When HfWN2 (space group No. 187) (+2.4% equibiaxial strain in (0001)) is calculated with DFT-PBE, the near-Fermi-level density of states (DOS, window half-width ≈ 0.2 eV) is 0.392 states/eV per atom, the mean Fermi velocity ⟨v_F⟩ is 2.985 10⁵ m/s, the E_strain is 20.36 meV atom⁻¹ and the half-trace of the in-plane stress tensor (compression negative) is 11.73 GPa. When HfWC2 (space group No. 166) (ε_[1-100] = +2%, uniaxial) is calculated with DFT (LDA), the near-Fermi-level density of states (DOS, window half-width ≈ 0.2 eV) is 0.293 states/eV per atom and the mean Fermi velocity ⟨v_F⟩ is 5.860 10⁵ m/s. When PdIrSi (space group No. 189) is calculated with DFT (r2SCAN), the near-Fermi-level density of states (DOS, window half-width ≈ 0.2 eV) is 0.579 states/eV per atom. When WVC2 (space group No. 25) (under +2.4% shear between [001] and [100]) is calculated with DFT-PBEsol, the near-Fermi-level density of states (DOS, window half-width ≈ 0.2 eV) is 0.742 states/eV per atom, the mean Fermi velocity ⟨v_F⟩ is 2.956 10⁵ m/s, the E_strain is 3.314 meV atom⁻¹ and the tangential stress is 4.582 GPa.